formula  symmetry  case  functional  remark  result  expt.
Ag1 Au2 Si1  R-3m, #166  -  MACE-MPA-0 (machine-learned potential)  doubtful: it relaxed to a cell whose proportions differ from the given one's by over 8%  G_Hill 16.10 GPa; E_VRH 45.12 GPa; elastic stiffness coefficient c11 90.03 GPa; elastic stiffness coefficient c12 63.67 GPa; elastic stiffness coefficient c13 99.63 GPa; elastic stiffness coefficient c33 148.9 GPa  -
O2 Si1  Ibam, #72  -  PBEsol  -  cell parameter a 4.937 Å; cell length b 10.87 Å; length of lattice vector c 8.973 Å; calculated density 2.486 g cm⁻³; average nearest-neighbor distance 1.617 Å  O2 Si1 (hexagonal): density 2650 kg/m³ (298 K)
P1 Ta1  I4₁md, #109  -0.8% uniaxial strain parallel to [110]  PET-MAD-S 1.6+D3(BJ) (machine-learned potential)  -  E_strained − E_unstrained 0.986 meV atom⁻¹; σ (uniaxial, tension positive) -2.626 GPa  -
B3P2Sb  P3m1  -0.5% biaxial strain in the (0001) plane  PBEsol  doubtful: the gap is so narrow that the bands may be crossed or inverted  calculated band gap E_g 0.11 eV  -
Ti4CN3  P-3m1  -  PET-OMat-S (machine-learned potential)  without LO-TO splitting  top zone-centre optical mode 724 cm⁻¹  -
Cl4 Cs2 F2 Se1  I4/mmm, #139  +1.5% uniaxial strain parallel to [110]  HSE06  -  average volume per atom 30.8 Å³ per atom  -
Cd3 Mg3 Se2 Te4  P3m1, #156  -  PBEsol  -  bulk modulus B 41 GPa  -
Ca2 Mg1 Rh3  R-3m, #166  -  r2SCAN  doubtful: the average over energy may be far from the value at the Fermi level itself, and can even change the other way  density of states within about 0.4 eV of the Fermi energy 0.819 states/eV per atom  -
Li2 Lu1 Se4 Y1  P2/m, #10  lattice fixed to that of Li₂LaYSe₄  DD-PBE0  -  calculated band gap E_g 2.83 eV  -
Br6 S1 Tl2  Fm-3m, #225  -  r2SCAN  doubtful  orientationally averaged effective hole mass (harmonic average) 1.121 m_0  -
C3 Hf1 Nb1 Ta1  P3m1, #156  -  vdW-DF  -  density of states within about 0.2 eV of the Fermi energy 0.286 states/eV per atom  -
ordered Cd₀.₅Zn₀.₅Te  Pmm2, #25  biaxial ε_∥ = -2%, (001) plane  GW (G0W0@r2SCAN)  -  calculated direct band gap 1.907 eV  -
As1 Ga3 P1 Sb1  Imm2, #44  -  r2SCAN  -  E_f -0.35 eV per atom  -
ZrRhPtAu  Pmmm  -  HSE06  -  Debye temperature (elastic) 345.9 K  -
1T-VSe₂  P-3m1, #164  +3% [1-100]/[11-20] shear strain  rVV10  without LO-TO splitting  top zone-centre optical mode 308 cm⁻¹  -
anti-CdCl2-type Y₂C  -  -  HSE06  -  calculated band gap E_g 0.00 eV  band gap 0 eV (metallic, no gap)
Hg2 Mn2 S3 Te1  Pm, #6  -  PBEsol  -  density of states within about 0.2 eV of the Fermi energy 0.251 states/eV per atom; largest on-site spin moment 3.527 μ_B  -
O6 S1 Sr1 Zr1  P312, #149  -  r2SCAN+D3(BJ)-ATM  -  average volume per atom 13.0 Å³ per atom  -
Al1 In3 P3 Sb1  R3m, #160  -  HSE06  -  calculated band gap E_g 1.00 eV  -
Mg4 Ni1 Rh1  Cmmm, #65  biaxial ε_∥ = -3%, (010) plane  r2SCAN-L  -  density of states within about 0.2 eV of the Fermi energy 0.396 states/eV per atom; E_strained − E_unstrained 14.26 meV atom⁻¹; average in-plane stress (tensile positive) -4.551 GPa  -
Bi1 Sc3 Se4 Te2  Cm, #8  -  r2SCAN  doubtful  orientationally averaged effective hole mass (harmonic average) 0.617 m_0  -
Cs1 Na2 Nb1 O4  I-42m, #121  biaxial ε_∥ = -3%, (001) plane  HSE06  -  lowest optical-branch frequency at the BZ center (negative for an imaginary mode) 83.02 cm⁻¹  -
Pd2 Ta1  Immm, #71  -1.5% uniaxial strain parallel to [001]  HSE06  without LO-TO splitting  top zone-centre optical mode 216 cm⁻¹  -
Ag1 Ca2 Cd1  Fm-3m, #225  lattice fixed to that of Ca₂AgIn  r2SCAN  -  electrical resistivity at 300 K 12.2 uOhm cm  -
Sn2S3Se  Pm  -  rVV10  -  calculated direct band gap 0.931 eV  -
Fe1 O1 Pd1 Te1  P4/nmm, #129  -  LDA+U  -  magnetization M 1.04 μ_B/atom  -
Bi2 O1 S2  P4/nmm, #129  -  HSE06+D3  -  average volume per atom 21.5 Å³ per atom  -
Rh1 Ta5  P4/mmm, #123  -  r2SCAN  -  cell parameter a 3.258 Å; length of lattice vector c 9.755 Å; calculated density 16.16 g cm⁻³; average nearest-neighbor distance 2.810 Å; shortest bond length from Ta to its first coordination sphere 2.785 Å; longest center-to-vertex distance in the Ta coordination polyhedron 3.322 Å  -
Be1 Se5 Zn4  I-4m2, #119  -  r2SCAN  -  electron band mass 0.15 m_0  -
Mo1 Sn1 W6  Pm-3, #200  -  r2SCAN  -  E_f 0.30 eV per atom  -
Al1 Mo1 Ni6  P4/mmm, #123  -  EAM (force field)  -  lowest optical-branch frequency at the BZ center (negative for an imaginary mode) 133.3 cm⁻¹  -
Cu1 O3 Sn1  Pmma, #51  -  HSE06+D3(BJ)  doubtful  calculated band gap E_g 1.58 eV  -